According to DFT (PBEsol), the Sr2CaIr (010) surface (Pnma) (thickness t = 14.5 Å) has a density of states within about 0.2 eV of the Fermi energy of 0.425 states/eV per atom.
At the HSE06 hybrid DFT level, the Nb2Ru3In (110) surface (P4/mmm) (thickness t = 4.5 Å) shows a density of states within about 0.2 eV of the Fermi energy of 0.633 states/eV per atom.
According to r2SCAN+SOC, K2PdSe2 (Cmc2_1) has an E_form of -1.0 eV per atom.
According to r2SCAN+SOC, the (110) surface of TaAu5 (P4/mmm) (4.1 Å film) (remark: doubtful: it includes the strain energy of another functional's geometry) has a specific surface energy of 1.4 J/m^2.
According to HSE06 hybrid DFT, RuRhCr2P4 (Pm) (remark: not the ground state; doubtful: the cell isn't fully relaxed) has a V/N of 14 Å^3/atom.
At the r2SCAN meta-GGA level, the Ru2RhAl3 (110) surface (P4/mmm) (thickness t = 6.3 Å) shows a work function Φ of 4.8 eV.
At the LAK level, oxygen-site nitrogen (site 2 of 2) in a sheet of MoO2Cl2 (25% N-doped) shows a work function Φ of 7.9 eV.
At the DFT (PBEsol) level, the SnAs (100) surface (I4mm) (thickness t = 7.9 Å) shows a density of states within about 0.2 eV of the Fermi energy of 0.589 states/eV per atom.
At the DFT (PBEsol) level, the ordered In0.5Ga0.5BAs2 (010) surface (P1) (thickness t = 7.4 Å) shows an electron affinity of 4.6 eV.
At the AM05 level, the MgAuZn2 (100) surface (I-4m2) (thickness t = 6.1 Å) (remark: doubtful) shows a density of states within about 0.2 eV of the Fermi energy of 0.394 states/eV per atom.
At the r2SCAN meta-GGA level, iron-site cadmium in LiLa2FeO6 (R-3) (sublattice concentration 1/4) (remark: not the ground state) shows a cell length a of 5.525 Å, a lattice constant c of 13.17 Å and a lattice volume change on a per-atom basis of 3.503 %.
According to r2SCAN meta-GGA, a neutral missing cadmium atom in Cs2AuCdO (P-1) (cell size N_atoms = 30) has an average nearest-neighbor outward relaxation at the defect site of 0.455 Å and a largest host-atom relaxation distance of 0.501 Å.
According to r2SCAN+rVV10, a neutral missing chlorine atom in cubic TlMnCl3 (30-atom supercell, referenced to the pure elements) has an E_form of 4.5 eV.
At the r2SCAN+SOC level, the (110) surface of Mg3Zn2In (P4/mmm) (4.6 Å film) (remark: doubtful: it includes the strain energy of another functional's geometry) shows a specific surface energy of 0.7 J/m^2.
According to HSE06 hybrid DFT, the CsInBr3 (110) surface (Fm-3m) (thickness t = 8.0 Å) has an electron affinity of 3.6 eV.
According to MS-B86bl, a neutral missing palladium atom (site 5 of 5) in WPd12In3 (P4/mmm) (cell size N_atoms = 32) has a density of states within about 0.4 eV of the Fermi energy of 0.508 states/eV per atom.